Within r2SCAN+rVV10, the reaction HfCp(NMe2)3 → C11H22HfN3* + H* (by C-H scission; HfCp(NMe2)3 = (cyclopentadienyl)tris(dimethylamido)hafnium) at a full inhibitor layer of (dimethylamino)dimethyl(octyl)silane (bound by SiMe2(nOct)(NMe2) → SiC11H26N* + CH3*; 1.3 per nm²) on W (110), bare (supercell area of 1.48 nm²) (remark: an unconfirmed saddle) is found to have a reacting C-H distance at the transition state of 1.65 Å, a reacting H-W distance at the transition state of 1.85 Å and a reacting C-W distance at the transition state of 2.49 Å.

The reaction Ru(C5H5)* + H2 → RuH* + CpH on AlN(0001), with NH2 on three in four of the top Al atoms and NH3 on the rest, carrying the product of N-H* + RuCp2 → N-Ru(C5H5)* + CpH (1.00 nm² slab cell, gas phase at 10 Pa) was studied in transition-state theory on rev-vdW-DF2//r2SCAN+rVV10 (remark: not checked against measurements; a structure isn't fully relaxed; an approximate top, which may be no true saddle; the polar slab has an unscreened field; the reference surface relaxed to a lower form; the saddle covers only part of the step), where its Arrhenius activation energy of the reaction from the adsorbed state (250 °C) equals 1.66 eV, its log10 of the rate constant of the reaction from the adsorbed state in s⁻¹ (250 °C) equals -5.3, its log10 of the reverse rate constant in s⁻¹ (250 °C) equals 9.2 and its log10 of the forward rate per site in s⁻¹, ignoring the reverse reaction (250 °C) equals -12.8.

Within transition-state theory on optB88-vdW//r2SCAN+rVV10, the reaction Si-H* + SiH3Cl → Si-SiH3* + HCl on Si0.5Ge0.5(100)-(2×1) with the dangling bond of each dimer atom saturated by one H (1.22 nm² slab cell, gas phase at 10 Pa) (remark: r2SCAN+rVV10 missed its lab check on sticking probabilities; one random arrangement of the alloy; with estimated vibrations) is found to have a log10 of the rate constant of the reaction from the adsorbed state in s⁻¹ (250 °C) of -3.6.

The reaction [C4H9O3P]H* + Ru(EtCp)2 → [C4H9O3P]Ru(EtCp)* + EtCpH (Ru(EtCp)2 = bis(ethylcyclopentadienyl)ruthenium) at a full inhibitor layer of butylphosphonic acid (bound by BuPO3H2 → PC4H10O3* + H*; 2.8 per nm²) on wurtzite-type CoO(0001) surface with a bridging OH coverage of 5.7 nm⁻² (model of the native oxide of Co) (supercell area of 1.40 nm²) was studied in r2SCAN+rVV10 (remark: not checked against measurements), where its reaction energy (from the separated reactants to the adsorbed products) equals 0.30 eV.

The reaction Ru(acac)2(CO)2 → Ru(acac)(CO)2* + acac* (Ru(acac)2(CO)2 = bis(acetylacetonato)dicarbonylruthenium) on bare Cu(111) (1.48 nm² cell) was studied in r2SCAN+rVV10 (remark: this method missed its lab check on barriers; a higher saddle may lie on the way; the adsorbed molecule has a nearly broken bond), where its activation barrier (from the adsorbed state) equals 0.18 eV.

The reaction Ru(acac)2(CO)2 → Ru(acac)(CO)2* + acac* (Ru(acac)2(CO)2 = bis(acetylacetonato)dicarbonylruthenium) at a full inhibitor layer of butanethiol (bound by BuSH → C4H9S* + ½ H2; 5.7 per nm²) on Ru (0001), bare (1.57 nm² slab cell, gas phase at 10 Pa) was studied in transition-state theory on rev-vdW-DF2//r2SCAN+rVV10 (remark: not checked against measurements; a structure isn't fully relaxed; a surface atom is drawn up, over an unknown barrier; from a constrained structure, not a true saddle; with estimated vibrations), where its log10 of the rate constant of the reaction from the adsorbed state in s⁻¹ (250 °C) equals -65.4.

H2 adsorbed on Si(100)-(2×1), with one H on each dimer atom, carrying the product of Ru(PhEt)(Et-chd) → Ru(PhEt)* + Et-chd (supercell area of 1.18 nm²) was studied in optB88-vdW//r2SCAN+rVV10 (remark: not checked against measurements; the precursor's own reaction is doubtful), where its molecular adsorption energy (negative if bound) equals -0.11 eV.

Tetrakis(tert-butoxo)hafnium adsorbed on clean a-HfO2 surface (1.19 nm² slab cell, gas phase at 10 Pa) was studied in transition-state theory on ωB97M-V//r2SCAN+rVV10 (remark: not checked against measurements; crowded by its periodic images; one patch of a glass that a learned potential made), where its log10 of the equilibrium fractional coverage by the intact molecule, ignoring reactions (250 °C) equals 0.0.